First-principles data

At the transition-state theory on rev-vdW-DF2//r²SCAN+rVV10 level, the reaction O-H* + MoCl5 → O-MoCl4* + HCl at a full inhibitor layer of pivalic acid (bound by tBuCOOH + OH* → C5H9O2* + H2O; 2.8 per nm²) on amorphous SiO2 surface bearing 4.1 OH groups per nm² (1.45 nm² cell, gas at 10 Pa) (remark: not checked against measurements; one patch of a glass that a learned potential made; the slab has a lower form; with estimated vibrations) shows a log10 of the net rate per site in s⁻¹, ignoring competing reactions (250 °C) of -11.8, a log10 of the net rate per site in s⁻¹, ignoring competing reactions (400 °C) of -9.3 and a log10 of the net rate per site in s⁻¹, ignoring competing reactions (550 °C) of -7.7.
At the rev-vdW-DF2//r²SCAN+rVV10 level, the reaction MoO2Cl2 → MoOCl2* + O* at a full inhibitor layer of butylamine (bound by BuNH2 → C4H10N* + ½ H2; 5.9 per nm²), less one molecule per cell, on Mo(110) (clean surface) (1.54 nm² cell) (remark: not checked against measurements; the top may be a constrained point on the way into the layer) shows a transition-state energy (relative to the separated reactants) of -0.51 eV and a shift of the transition-state energy by the inhibitor (inhibited less uninhibited surface, each at its best site) of 4.13 eV.